When the (001) surface of HfTiCu2Si4 [P4mm] (ending in Si over Ti) is calculated with r2SCAN, the work function is 4.11 eV.
When Zn3Mn3O8(001) [C2/m, #12] (top layer half a layer of Mn, then Zn, from the bulk band edges) is calculated with r2SCAN, the electron affinity χ is 3.29 eV.
When Ca2VO4(010) [Pbam, #55] (top layer CaO, then O) is calculated with r2SCAN+U, the surface energy is 1.45 J m⁻².
When dilute B_Se in Ti3Se4 [C2/m, #12] is calculated with r2SCAN, the dissolution energy at saturation is 2.37 eV and the solute misfit volume is -12.1 Å³ per solute atom.
When Ba2Mn2OSe2F2(101) [I4/mmm, #139] (top layer Ba, then F, from the bulk band edges) is calculated with r2SCAN, the ionisation energy is 2.52 eV.
We ran r2SCAN+rVV10 with HSE06 band edges on Va_Ag in Ag2GeTe2S [Cmc21, #36] (in the growth environment that most promotes this defect) and found that its defect formation enthalpy with the Fermi energy at midgap is 0.18 eV.
We ran r2SCAN+U on Na2TiCl4(110) [Pbam, #55] (top layer Na, then Cl) and found that its surface energy is 0.31 J m⁻².
We ran HSE06 on the Va_Si–F_i complex in Si-I (remark: shallow levels aren't counted) and found that its highest thermodynamically stable charge state is 1 e and its minimum stable charge is -1 e.
When Va_Al^{0} in Al2SiO4F2 [Pnma, #62] (Al-rich conditions) is calculated with r2SCAN, the ΔEf is 15.38 eV.
We ran r2SCAN on a random alloy of Hf3.75Ti1.25Si4 [P41212, #92] and found that its volume per atom is 17.1 Å3/atom.
We ran HSE06 on migration of the tungsten interstitial in In2O3 (bixbyite, q=+6) (remark: r2SCAN's barrier changed by -1.14 eV from the smaller supercell to the larger, so it may not be converged in the cell's size; In r2SCAN a form with the displaced host atom further from the guest, or the host further rearranged, lies up to 1.2 eV below the lowest compact form; r2SCAN's value in the smaller cell, where this and the later corrections are taken, differs from the larger cell's by 1.14 eV; this method missed its lab check) and found that its migration energy for three-dimensional diffusion is 1.94 eV.
When a dilute W solute in Pt2Te3 [R-3m] is calculated with r2SCAN+rVV10 (remark: it replaces Pt), the dissolution energy at saturation is 2.11 eV and the solute misfit volume is 2.1 Å³ per solute atom.
When Li3Sr2NbN4(010) [Pnnm, #58] (top layer half a layer of N, then half a layer of Sr, half a layer of N and Li2Nb) is calculated with r2SCAN, the surface energy is 1.28 J m⁻².
We ran r2SCAN+rVV10 with HSE06 band edges on Co_Cd in zincblende CdTe [F-43m, #216] and found that its unpaired electron count at charge 0 is 3 and its unpaired electron count at charge -1 is 2.
When the Mg_Al–N_O complex in alpha-Al2O3 [R-3c, #167] is calculated with PBE0 (remark: Mg_Al–N_O(-2) is lower with its parts further apart), the ε(1−/2−) − Ev is 4.36 eV.
We ran r2SCAN+rVV10 with HSE06 band edges on La on Pb's site in beta-PbO [Pbcm] and found that its ε(1+/0) − Ev is 2.95 eV and its Ec − ε(1+/0) is 0.01 eV.